Within HSE06 hybrid DFT, tetragonal K2BaIrO4 in #119 (ε_biax = +1% in the (001) plane) is found to have a strain normal to the (001) plane of -0.531 %.

MgZnHg2Te4 in I-42m (+1% biaxial strain in the (001) plane) was studied in HSE06 hybrid DFT, where its strain normal to the (001) plane equals -1.302 %.

Within r2SCAN meta-GGA, tetragonal RuRh2In3 in #139 (ε_biax = +1.5% in the (001) plane) is found to have a strain normal to the (001) plane of -1.441 %.

Within r2SCAN meta-GGA, tetragonal Ti4TaAl5 in #123 (ε_biax = -0.8% in the (001) plane) is found to have a strain normal to the (001) plane of 0.766 %.

tetragonal Ti6CoPt in #139 (ε_biax = +1% in the (001) plane) was studied in r2SCAN meta-GGA, where its strain normal to the (001) plane equals -1.166 %.

Within r2SCAN meta-GGA, tetragonal WPd2Pt in #139 (ε_biax = +4.5% in the (001) plane) is found to have a strain normal to the (001) plane of -5.270 %.

TaAg8 in I4/mmm (+1.6% biaxial strain in the (001) plane) was studied in GGA-PBEsol, where its strain normal to the (001) plane equals -2.762 %.

Within r2SCAN meta-GGA, tetragonal KAu2P in #122 (ε_biax = +1.5% in the (001) plane) is found to have a strain normal to the (001) plane of -1.076 %.

Within r2SCAN meta-GGA, tetragonal Ta3Cu5 in #123 (ε_biax = +0.8% in the (001) plane) is found to have a strain normal to the (001) plane of -1.153 %.

Within r2SCAN meta-GGA, tetragonal SrZrSb in #139 (ε_biax = +3.6% in the (001) plane) is found to have a strain normal to the (001) plane of -3.027 %.

Co2Sn3 in P-4c2 (+1% biaxial strain in the (001) plane) was studied in GGA-PBEsol, where its strain normal to the (001) plane equals -0.884 %.

tetragonal Ag3In2Sn2 in #107 (ε_biax = +1% in the (001) plane) was studied in GGA-PBEsol, where its strain normal to the (001) plane equals -1.695 %.